Calculations on BaIn4Ge2 [P42/mnm] with r2SCAN meta-GGA yield a volume per atom of 27.1 Å^3/atom.
With r2SCAN+rVV10, we obtain for a sheet of ScSb5Se6Te3 [Cm] (2 layers) (remark: doubtful) an electron affinity of 3.80 eV.
Calculations on Ti₄Ir₂Co₄NiPtAl₄ [No. 121] with r2SCAN meta-GGA yield a volume per atom of 13.4 Å^3/atom.
With r2SCAN+rVV10, we obtain for the (101) surface of ReCr2O6 [P42/mnm] (8.0 Å film) (remark: doubtful: it includes the strain energy of another functional's geometry) an E_surf of 1.88 J m⁻².
Calculations on a sheet of RuI₃ [No. 162] (2-layer slab) with r2SCAN meta-GGA yield a net magnetization of 0.25 μ_B/atom.
With M11, we obtain for K₂Ag₂TiS₄ [No. 1] a median photon energy hν for optical transitions of 11.57 eV.
With HSE06 hybrid DFT, we obtain for an InAl₄N₅(100) slab [No. 82] (t_film = 7.1 Å) an electron affinity of 4.86 eV.
Calculations on a (110) film of TaNbSi (t_film ≈ 9 Å, surface ∥ parent {112}_tet, W replacing the outermost Ta) with GGA-PBEsol yield a density of states within about 0.2 eV of the Fermi energy of 0.771 states/eV per atom.
With GGA-PBEsol, we obtain for Cd replacing Al in In₂AlAs₃ [No. 8] (1 in every 5 substituted) (remark: doubtful) a substitutional energy of 1.20 eV.
With HSE06 hybrid DFT, we obtain for a neutral Si-on-Pd antisite (next to 4 Ge, 4 Ni, 4 Pd and 1 Si) in Pd₂Ni₂GeSi [No. 99] (24-site supercell) a density of states within about 0.4 eV of the Fermi energy of 0.251 states/eV per atom.
Calculations on the (100) surface of YbCr2Si2 [I4/mmm] (5.6 Å film) with PBEsol+SOC (remark: doubtful) yield an electron work function of 4.02 eV.
With GGA-PBEsol, we obtain for Fr2KAgF6 [Fm-3m] (remark: doubtful: the average over energy may be far from the value at the Fermi level itself, and can even change the other way) a density of states within about 0.4 eV of the Fermi energy of 0.553 states/eV per atom.
With HISS, we obtain for Se substituting for O (4-fold site) in Ca5Ir3O12 [P-62m] (1 in 24) a density of states within about 0.4 eV of the Fermi energy of 0.181 states/eV per atom.
Calculations on Ca₂HFBr₂ [No. 115] with SevenNet-0+D3(BJ) (machine-learned potential) yield a bulk elastic modulus of 30 GPa.
With optB88-vdW, we obtain for Cs₂AgAuBr₅Cl [No. 42] a volume per atom of 31.4 Å^3/atom.
Calculations on a Sc₂TiAs₃(110) slab [No. 139] (t_film = 10.6 Å) with LDA (VWN) yield a density of states within about 0.2 eV of the Fermi energy of 0.405 states/eV per atom.
With HISS, we obtain for a KAs₂(010) slab [No. 12] (t_film = 10.9 Å) an E_vac − E_VBM of 3.83 eV.
With MACE-MPA-0 (machine-learned potential), we obtain for P replacing As (site 1 of 2) in K₂Mo₃As₃ [No. 187] (1 in every 12 substituted) a substitutional energy of -0.24 eV.
Calculations on AgLiMnAsTe₄ [No. 82] with r2SCAN meta-GGA yield a net magnetization of 0.51 μ_B/atom.
Calculations on Sc4CuAu3Ga4 [Pm] with PET-MAD-S 1.6 (machine-learned potential) yield a ΔH_f of -0.74 eV/atom.
With DFT-LDA, we obtain for a sheet of HfTiSnS₆ [No. 146] (2-layer slab) (remark: doubtful: the cells may differ in a second way, such as a distortion that only some of them made, so their differences needn't come from the stated change) an electron affinity of 6.26 eV.
Calculations on a (11-20) film of HgBiAs (roughly 8 Å in thickness, outermost Hg sites occupied by In) with HSE12s yield a calculated band gap E_g of 0.00 eV.
Calculations on a neutral P-on-C antisite (next to 3 Ti and 3 V) in Ti₃VC₂P₂ [No. 156] (32-site supercell) with PBEsol+DMFT yield a maximum long-time d-shell magnetic moment in the paramagnetic phase of 0.159 Bohr magnetons and a max. instantaneous d moment of 1.798 Bohr magnetons.
With SevenNet-l3i5 (machine-learned potential), we obtain for Ba₂Zn₂O₂SeTe [No. 156] a ΔH_f of -1.67 eV/atom.
With GGA-PBEsol, we obtain for CdHg4SSe4 [Imm2] a calculated gap between the highest occupied and lowest unoccupied levels of 0.000 eV.
With r2SCAN meta-GGA, we obtain for the (11-20) surface of KLi2AcBi2 [P-3m1] (4.9 Å film) an electron affinity of 2.34 eV.
With r2SCAN+D3(BJ)-ATM, we obtain for Ga replacing Ru in modified-fluorite RuO₂ (1 in every 8 substituted) a density of states within about 0.4 eV of the Fermi energy of 0.522 states/eV per atom.
With HSE06 hybrid DFT, we obtain for the (100) surface of Co8Sn [I4/mmm] (11.3 Å film) (remark: doubtful: the run may have ended in a false, metastable or unconverged electronic or spin state) an electron work function of 4.27 eV.
Calculations on a neutral Ag self-interstitial in Ag₃TaSSe₃ [No. 160] (32-atom supercell, referenced to the pure elements) with PET-MAD-S 1.6 (machine-learned potential) yield a formation energy E_f of 0.37 eV.
With r2SCAN meta-GGA, we obtain for Ba₄S₃O [No. 215] a v_t (polycrystal) of 1.063 km s⁻¹ and a Θ_D (elastic) of 107.1 K.
Calculations on Cr replacing Sn in chalcopyrite ZnSnSb₂ (1 in every 8 substituted) with GGA-PBEsol (remark: doubtful) yield a substitutional energy of 1.83 eV.
With HSE06 hybrid DFT, we obtain for the (001) surface of α-cristobalite BeF2 [P41212] (6.6 Å film) an E_surf of 0.72 J m⁻².